Calculated properties

Formula; Symmetry; experiment; Method; Result
Fe2O3; Ibca; "Fe2O3 (maghemite): saturation magnetisation = 0.535 T; Fe2O3 (α, R-3c): ordered moment = 4.9 μB (for Fe)"; r2SCAN+U; "maximum atomic magnetic moment μ_max 3.97 μB; magnetization 0.00 T; energy gain of the FM state over the most stable alternative spin configuration -126.1 meV per magnetic atom"
barium platinate; P6₃/mmc; -; PBE; ΔHf -1.50 eV/atom
PbCu2Br6; P21; -; r2SCAN+rVV10; V/N 28.3 Å³/atom
Tl2BaSnS4; P21212; -; r2SCAN+rVV10; ΔHf -1.00 eV/atom
KTl; R3m; -; r2SCAN; "ρ_calc 4.52 g/cm³; energy relative to competing phases 42 meV per atom; atomization energy per atom 1.61 eV/atom; total density of states (TDOS) at EF 0.49 per eV per atom"
CoPd₂Te₄; C2/m; -; r2SCAN; net magnetic moment μ 0.00 Bohr magnetons per atom
Mn₇Co₃Ga₂C₂; I4/mmm; -; r2SCAN; V/N 12.0 Å³/atom
YTaOs; P4/nmm; -; PBE; net magnetic moment μ 0.00 Bohr magnetons per atom
LiFeCrNbO₆; R3; -; r2SCAN+U; "maximum atomic magnetic moment μ_max 3.91 μB; magnetization 0.23 T; energy gain of the FM state over the most stable alternative spin configuration -103.3 meV per magnetic atom"
FeSc₂O₄(OH); P3m1; -; r2SCAN; ΔHf -2.75 eV/atom
KCuMnF₆; C2/c; -; r2SCAN+U; net magnetic moment μ 0.00 Bohr magnetons per atom
Nb₂O₂N; P3̄m1; -; r2SCAN+rVV10; "ρ_calc 6.73 g/cm³; atomization energy per atom 6.86 eV/atom; total density of states (TDOS) at EF 0.32 per eV per atom"
Zn2Sn2SbP3; R3m; -; r2SCAN; V/N 24.7 Å³/atom
Ca₇Fe₂O₉; Imm2; -; r2SCAN+U; calculated Eg 2.16 eV
Na₅AuSb₂; R3̄m; -; r2SCAN; calculated Eg (direct) 1.12 eV
C₆O₆N₃I₃; C2/c; -; r2SCAN+D4; net magnetic moment μ 0.00 Bohr magnetons per atom